Computed values

When KBr4Cl (space group Cmcm) is calculated with r2SCAN+rVV10, the formation energy from the elements is -0.68 eV atom⁻¹. When SrCuSn2 (space group Cmcm) is calculated with DFT (r2SCAN), the formation energy from the elements is -0.47 eV atom⁻¹. When cubic germanium telluride is calculated with DFT (r2SCAN), the calculated minimum direct band gap is 0.19 eV. We ran r2SCAN+rVV10 on ScMoO$_{4}$ (space group P-1) and found that its volumetric mass density is 4.99 g/cm³, its energy above the convex hull of competing phases is 31 meV atom⁻¹ and its cohesive energy is 6.46 eV atom⁻¹. When LiMgOsH$_{6}$ (space group P-4m2) is calculated with DFT (r2SCAN), the formation energy from the elements is -0.19 eV atom⁻¹. We ran DFT (r2SCAN) on BaSb$_{2}$Te$_{2}$S$_{2}$ (space group P-1) and found that its magnetization M is 0.00 Bohr magnetons per atom. When Tl$_{4}$Al$_{3}$Ge$_{3}$O$_{12}$Cl (space group P-43n) is calculated with r2SCAN, from the elastic constants, the polycrystalline P-wave velocity V$_{P}$ is 4.55 km/s, the polycrystalline transverse sound velocity is 2.20 km/s and the θ$_{D}$ from the elastic constants C$_{ij}$ is 275 K. We ran linear response in r2SCAN on Li$_{2}$ZrHgCd$_{2}$ (space group P4/mmm) and found that its electron-phonon coupling constant λ is 0.49. When Ca$_{5}$Sb$_{2}$O$_{2}$ (space group I4/mmm) is calculated with DFT (r2SCAN), the effective mass of electrons is 0.21 m_e. When Cs$_{3}$AlP$_{2}$ (space group Ibam) is calculated with r2SCAN+rVV10, the magnetization M is 0.00 Bohr magnetons per atom. When Tl3PO4 (space group Imm2) is calculated with r2SCAN+rVV10, the elastic shear modulus is 9.5 GPa and the Young's modulus is 26.4 GPa. When SrMnBr$_{4}$ (space group P2/m) is calculated with r2SCAN+U+rVV10, the smallest energy separation to the next band among states near the valence band maximum is 0.00 eV, the lowest hole effective mass in any crystal direction is 1.42 m_e and the VB1–VB2 splitting at the VBM is 0.11 eV. When AgHf$_{4}$N$_{3}$ (space group R-3m) is calculated with DFT (r2SCAN), the volumetric mass density is 12.98 g/cm³, the energy above the convex hull of competing phases is 70 meV atom⁻¹, the cohesive energy is 6.75 eV atom⁻¹ and the density of states at the Fermi level is 0.21 per eV per atom. When Ti$_{4}$NbN$_{5}$ (space group R-3m) is calculated with DFT (r2SCAN), the magnetization M is 0.00 Bohr magnetons per atom. When Tl2ZrF6 (space group P-3m1) (gap: HSE06, wavelength: 180, thickness: 500) is calculated with an independent-particle absorption spectrum (r2SCAN+rVV10, shifted to HSE06's gap), the calculated energy of the absorption threshold above the fundamental gap is 0.26 eV, the variation of the optical absorption onset with polarisation is 0.20 eV, the optical absorption coefficient α at 180 nm is 67.01 per μm, the photovoltaic efficiency limit for an absorber thickness of 500 nm is 0.0 %, the refractive index at 180 nm is 2.42 and the refractive-index anisotropy at 180 nm is 0.087. We ran DFT (r2SCAN) on Ca$_{2}$MnZnSb$_{2}$F$_{2}$ (space group P-4m2) and found that its formation energy from the elements is -1.95 eV atom⁻¹. When ZrNb2 (space group I4/mmm) is calculated with DFT (r2SCAN), the volumetric mass density is 7.77 g/cm³, the energy above the convex hull of competing phases is 55 meV atom⁻¹, the cohesive energy is 6.13 eV atom⁻¹ and the density of states at the Fermi level is 1.36 per eV per atom. When HgGe3Te4 (space group Pm-3m) is calculated with r2SCAN+rVV10, from the optical spectrum, the free-carrier plasma frequency ω$_{p}$ is 2.13 eV. When SrAl2Se4 (space group Cccm) is calculated with DFT (r2SCAN), the calculated E$_{P}$ at the smallest direct gap is 0.06 eV. We ran DFT (r2SCAN) on GdIrH$_{2}$ (space group P6$_{3}$/mmc) and found that its volumetric mass density is 10.83 g/cm³, its energy above the convex hull of competing phases is 203 meV atom⁻¹, its cohesive energy is 4.47 eV atom⁻¹ and its density of states at the Fermi level is 0.04 per eV per atom. When KNbN2 (space group I-42d) (temperature: 300, bands: hse06, carriers: holes, doping: 19) is calculated with r2SCAN's bands fitted to HSE06's (with spin-orbit coupling), the E$_{g}$ of the adopted band structure in HSE06 with spin-orbit interaction is 3.18 eV. We ran HSE06+D3 on TlCrS$_{2}$ (space group R3m) and found that its calculated minimum direct band gap is 1.93 eV and its volumetric mass density is 6.61 g/cm³. We ran hybrid DFT (HSE06) on CsMnAs (space group P4/nmm) and found that its calculated band-gap energy is 1.63 eV. When VO$_{2}$F (vanadium dioxyfluoride) (space group Pna2$_{1}$) is calculated with r2SCAN+rVV10, the volumetric mass density is 3.60 g/cm³ and the cohesive energy is 5.55 eV atom⁻¹. We ran DFT (r2SCAN) on BaLaNb$_{2}$O$_{6}$ (space group Fm-3m) and found that its Fermi velocity (RMS average) is 5.48 10⁵ m/s. When Li4Be3Si2 (space group P-6m2) is calculated with DFT (r2SCAN), the volumetric mass density is 1.65 g/cm³, the energy above the convex hull of competing phases is 261 meV atom⁻¹, the cohesive energy is 2.94 eV atom⁻¹ and the density of states at the Fermi level is 0.20 per eV per atom. When SrPdP (space group P6$_{3}$/mmc) is calculated with DFT (r2SCAN), the formation energy from the elements is -1.12 eV atom⁻¹. When Li$_{3}$AlF$_{6}$ (lithium hexafluoroaluminate) (space group C2/m) is calculated with r2SCAN, of the electrons alone, at long wavelengths, the RI is 1.385 and the birefringence is 0.009. As measured, Li3AlF6 (Pna21) has a refractive index of 1.3714. We ran r2SCAN+rVV10 on Rb$_{4}$ZnSb$_{2}$ (space group R-3m) and found that its volumetric mass density is 3.33 g/cm³ and its cohesive energy is 2.05 eV atom⁻¹. When Ca$_{3}$Pb (space group Pm-3m) is calculated with DFT (r2SCAN), the formation energy from the elements is -0.48 eV atom⁻¹. We ran DFT (r2SCAN) on VMoH$_{4}$ (space group P4/mmm) and found that its atomic volume is 6.8 Å³/atom. When LiI (space group P63mc) is calculated with r2SCAN+rVV10, the magnetization M is 0.00 Bohr magnetons per atom.